Simulation summary

Task: estimate the r²SCAN result for Zr3Co2Zn3 [P-62m, no. 189].
Answer: modulus of rigidity (G) 39.6 GPa, Young's modulus of elasticity 107 GPa, transverse contraction ratio 0.35, ρ 7.33 g/cm3, incompressibility K 115 GPa and universal anisotropy factor A_U 0.59

Task: estimate the r²SCAN result for ScNbGe [P4/nmm].
Answer: modulus of rigidity (G) 43.9 GPa, Young's modulus of elasticity 117 GPa, transverse contraction ratio 0.34, ρ 6.13 g/cm3, incompressibility K 120 GPa and universal anisotropy factor A_U 11

Task: estimate the r²SCAN result for Ca2Zn4Ga3Al [P-4m2, no. 115].
Answer: modulus of rigidity (G) 36.4 GPa, Young's modulus of elasticity 92.4 GPa, transverse contraction ratio 0.27, ρ 5.11 g/cm3, incompressibility K 65.6 GPa and universal anisotropy factor A_U 0.47

Task: estimate the r²SCAN result for Mn3ZnCN [P-3m1, no. 164].
Answer: modulus of rigidity (G) 101 GPa, Young's modulus of elasticity 244 GPa, transverse contraction ratio 0.21, ρ 6.61 g/cm3, incompressibility K 140 GPa and universal anisotropy factor A_U 0.01

Q: What does r²SCAN give for Hf2Ni3Si [P63/mmc, no. 194]?
A: The modulus of rigidity (G) is 99.8 GPa, the Young's modulus of elasticity is 255 GPa, the transverse contraction ratio is 0.28, the ρ is 11.4 g/cm3, the incompressibility K is 192 GPa and the universal anisotropy factor A_U is 0.15.

Task: estimate the r²SCAN result for Ta4Fe7Ge6 [Im-3m, no. 229].
Answer: modulus of rigidity (G) 91.4 GPa, Young's modulus of elasticity 232 GPa, transverse contraction ratio 0.27, ρ 11 g/cm3, incompressibility K 169 GPa and universal anisotropy factor A_U 0.08

Task: estimate the r²SCAN result for ZrFeP [P4/nmm, no. 129].
Answer: modulus of rigidity (G) 97.3 GPa, Young's modulus of elasticity 244 GPa, transverse contraction ratio 0.26, ρ 6.67 g/cm3, incompressibility K 166 GPa and universal anisotropy factor A_U 0.66

Q: What does r²SCAN give for Zr4CoCuP2 [Pm]?
A: The modulus of rigidity (G) is 91.3 GPa, the Young's modulus of elasticity is 228 GPa, the transverse contraction ratio is 0.25, the ρ is 6.75 g/cm3, the incompressibility K is 151 GPa and the universal anisotropy factor A_U is 0.23.